DFT results

Mn7Co in Im-3m; LDA (remark: doubtful); average volume per atom 10.1 Å³/atom
S₃Se₃Sn₂V in P3m1; revPBE; net spin moment 0.11 Bohr magnetons per atom
Cs3RbFe2O5 in C2/c; r²SCAN; net spin moment 0.00 Bohr magnetons per atom
ordered TiSi₀.₅Ge₀.₅ in P2/m, -3.6% uniaxial strain along [100]; GGA-PBE; maximum distance from Si to its first-shell neighbors 2.893 Å; mean lateral strain ε_lat 0.889 %
Fe₄Ni in I4/mmm; MEAM (force field); elastic tensor component C44 110.8 GPa; Poisson's ratio (Voigt–Reuss–Hill average) 0.327
ordered PbTi₀.₅Zr₀.₅O₃ in P4/mmm; SevenNet-0 (machine-learned potential) (remark: without LO-TO splitting); top zone-centre optical mode 770 cm-1
delafossite CuInO₂ in R-3m; PBEsol+U; calculated minimum direct band gap 1.329 eV
OSSn₂ in P-4m2; rev-vdW-DF2; cell length a 4.330 Å; lattice constant c 4.713 Å; crystallographic density Dx 5.365 g/cm3; mean distance to the closest neighbouring atom 2.520 Å